## Ru(PF3)3(ads) → Ru(PF3)2(ads) + PF3(ads) on Ru(0001)
rev-vdW-DF2 results
remark: this method missed its lab check; an earlier saddle may be higher
transition-state energy relative to the adsorbed reactant: 0.42 eV

## loss of one H atom from adsorbed CH3CH2I to the Mo(110) surface, leaving CH2CH2I* and H*, at a CH2CHCH2 precoverage of 2.7 per nm², supercell area of 1.12 nm²
r2SCAN+rVV10//rev-vdW-DF2 results
remark: the same calculation in rev-vdW-DF2 missed its lab check on clean surfaces' barriers; the barrier may be too high, as the path starts above the reactants' lowest state; the saddle is mainly another motion than the bond's breaking; further bonds break past the saddle
transition-state energy relative to the adsorbed reactant: 0.38 eV
reverse barrier referenced to the products adsorbed separately: 0.41 eV